Simulation summary

According to rev-vdW-DF2, the Langmuir–Hinshelwood step CH* + O* → C* + OH* on W(110) (remark: this method missed its lab check) has an E$_{a}$ relative to separately adsorbed reactants of 2.27 eV.

At the r2SCAN level, tetragonal P42/nmc ZrO$_{2}$ with In substituting 6.25% of the cation sites and charge-compensating vacancies on 1.56% of the O sites (film constrained in plane to the (111) net of the polar phase, biaxially strained by -2%, own lowest-energy orientation, alloy modeled by one Zr$_{30}$In$_{2}$O$_{63}$ SQS) (remark: the same calculation in r2SCAN+rVV10 missed its lab check; the tetragonal cell is distorted, and is tetragonal only on average; linear only in small fields) shows an average clamped static dielectric constant of 37.3, a clamped out-of-plane static dielectric constant, with the fourfold axis tilted about 55° from the normal of 42.6, a lowest eigenvalue of the clamped static dielectric tensor of 18.9, an intermediate principal value of the clamped static dielectric tensor of 40.2 and a maximum principal static dielectric constant, strain-clamped of 52.8.

According to r2SCAN, a complex of a substitutional As impurity and interstitial F in Ge-I (defect charge 0, lattice constants taken from experiment) (remark: such values missed their lab check; one k-point can split like atoms by about 0.3 eV) has an initial-state contribution to the Ge 2p XPS binding-energy shift from the pristine crystal, averaged over 3 atoms 6.2 Å from the defect centre of -0.16 eV.

According to PBEsol on r2SCAN+rVV10 geometries, rutile TiO2 ((001) film at 0% biaxial strain, space group P42/mnm, the ideal rutile cell's axes a ≤ b) (remark: this method missed its lab check) has an optical dielectric constant along the a axis of 7.40, a b-axis optical permittivity of 7.40 and a high-frequency dielectric constant along c of 8.86.

According to transition-state theory on HSE06-D3(BJ)//r2SCAN+rVV10, the reaction [C6H6N]* + Hf(NMe2)4 → NMe2* + [C6H6N]Hf(NMe2)3 (Hf(NMe2)4 = tetrakis(dimethylamido)hafnium) at a full inhibitor layer of aniline (bound by aniline + OH* → C6H6N* + H2O; 4.2 per nm²), less one molecule per cell, on Cu native-oxide surrogate, Cu$_{2}$O(100) with 5.6 bridging OH per square nanometer (surface cell area 1.43 nm², p = 10 Pa) (remark: not checked against measurements; a higher saddle may lie on the way; an unconfirmed saddle; in the adsorbed product the ligand only bridges to the surface; the separated products may be too high; with estimated vibrations) has a log10 of the net rate per site in s⁻¹ at 150 °C, ignoring competing reactions of -30.2, a log10 of the net rate per site in s⁻¹ at 250 °C, ignoring competing reactions of -25.7 and a log10 of the net rate per site in s⁻¹ at 350 °C, ignoring competing reactions of -22.6.

At the r2SCAN ΔSCF on r2SCAN+rVV10 geometries level, an N atom (bonded to 2 C and Hf, and to Ta of the surface; one of 3 alike) of intact adsorbed HfCp(NMe2)3 on clean c-TaN(100) with a distorted structure (surface coverage 0.65 nm⁻²) (remark: its lab check passed, but had no case like this; the thin slab distorts; the surface is metastable, as it has a lower form; the slab is probably too thin, so it may be 0.4 eV off; a bond of the surface opens) shows a N 1s binding energy (referenced to the Fermi level, calibrated to one measured line) of 399.02 eV, a nitrogen 1s core-electron binding energy shift (ΔCEBE) from the same level in the substrate of 0.59 eV, a N 1s CLS in the initial-state approximation, relative to the substrate peak of -0.56 eV and a final-state term of ΔE$_{B}$(N 1s) relative to the substrate peak of 1.15 eV.

At the ωB97M-V//r2SCAN+rVV10 level, the reaction [C2H3O2]* + Zr(NMe2)4 → NMe2* + [C2H3O2]Zr(NMe2)3 (Zr(NMe2)4 = tetrakis(dimethylamido)zirconium) at a full inhibitor layer of acetic acid (bound by AcOH + OH* → C2H3O2* + H2O; 3.4 per nm²), less one molecule per cell, on amorphous SiO2 with 4.1 OH per nm² (1.45 nm² cell) (remark: not checked against measurements; an unconfirmed saddle; one patch of a glass that a learned potential made; the slab has a lower form) shows an energy of the transition state with respect to the separated reactants of -0.95 eV and an energy barrier with respect to the adsorbed state of 0.13 eV.

According to HSE06 on r2SCAN geometries, a Zn atom (bonded to 5 O; 2.50 Å from the defect) at interstitial H (charge -1; as a hydroxyl; nearest metals Zn at 2.5 Å, In at 2.7 Å, In at 2.9 Å, Zn at 3.0 Å and In at 3.4 Å) in low-density a-InGaZnO$_{4}$ (ρ = 5.24 g/cm³) (remark: such values missed their lab check; a learned potential made the glass; the structure isn't a minimum in HSE06; it may ionize in a larger cell; metals trap two of the electrons, and in HSE06 such forms are almost never as stable as charge +1) has a QCC C_Q for Zn-67 of -18.9 MHz.

According to RPBE ΔSCF on r2SCAN+rVV10 geometries, a surface Ni atom (bonded to 6 Al and 3 Ni, and to C of the adsorbate; level with the adsorbate-free surface's top heavy atom; one of 2 alike) beside reacted CF2 (split into CF (on Al and Ni) and F (on Al)) on NiAl(110) (clean surface) (surface coverage 1.08 nm⁻²) (remark: its lab check passed, but had no case like this; other products may be lower) has a Ni 2p3/2 binding energy (referenced to the Fermi level, calibrated to one measured line) of 852.82 eV and a nickel 2p3/2 core-electron binding energy shift (ΔCEBE) from the same level in the substrate of -0.05 eV.

At the r2SCAN ΔSCF on r2SCAN+rVV10 geometries level, an O atom (bonded to 3 Mo of the surface) of reacted SOCl2 (split into S (on Mo), O (on Mo) and 2 × Cl (on Mo)) on bare Mo(110) (coverage 0.89 per nm²) (remark: other products may be lower) shows an O 1s binding energy (referenced to the Fermi level, calibrated to one measured line) of 530.20 eV.

At the r2SCAN on r2SCAN+rVV10 geometries level, a surface Ru atom (bonded to H and 9 Ru; level with the adsorbate-free surface's top heavy atom; one of 2 alike) beside the adsorbed product of the step Cu(acac)2 → Cu(acac)* + acac* on bare Ru(0001) (coverage 0.99 per nm²) (remark: the product may have lower forms) shows a ground-state Bader charge of Ru of 0.02 e and a Q$_{Bader}$ of Ru (final state, incl. core-hole charge) of -0.25 e.

According to rev-vdW-DF2, the process 1/2 W2Br8S2 (solid) → WBr4S (gas) (molecular crystal, space group P21/c, 2 formula units per primitive cell) (remark: this method missed its lab check on differences between like compounds; this functional's sublimation energies depend on the pseudopotentials) has an electronic energy change on sublimation (no vibrational terms) of 105.2 kJ/mol and an enthalpy change on sublimation at 298 K of 100.3 kJ/mol.

At the ωB97M-V/SMD//B3LYP-D4 with 12 explicit outer waters level, H⁺ release by C$_{2}$H$_{5}$N$_{4}$⁺ in water to form its conjugate base C$_{2}$H$_{4}$N$_{4}$ (ligand, in any protonation state: 3-amino-1,2,4-triazole) (remark: the method's mean absolute error on like measurements is 1.1 log units) shows a pKa (25 °C) of 5.2 and a standard Gibbs free energy change for the reaction at 25 °C of 29.5 kJ/mol.

At the LDA level, Lu-doped wurtzite GaN with Lu on 16.7% of cation sites ((0001) layer biaxially strained by -3%, one Ga$_{40}$Lu$_{8}$N$_{48}$ quasirandom cell, no configurational averaging) (remark: not checked against measurements) shows a squared thickness-mode coupling factor k_t² of 1.0 %.

At the r2SCAN on HSE06 geometries level, interstitial F next to interstitial F in wurtzite GaN (space group P63mc) (charge -1, spin 1/2, about Cs symmetry, nucleus: N with 4 Ga at 1.92 to 1.97 Å, 2.69 Å from the atom with the most spin, mean of 2 alike) shows a C$_{Q}$(¹⁴N) of -0.57 MHz and an integrated spin magnetization in the atom's Voronoi volume of 0.051 electrons.

At the RPBE + defect scattering theory level, a Co substitutional on Si in RhSi (space group Pnma, No. 62) (remark: not checked against measurements; only the initial slope, as a whole at.% may add far less) shows an orientationally averaged specific residual resistivity (dilute limit) of 160 μΩ cm per at.%.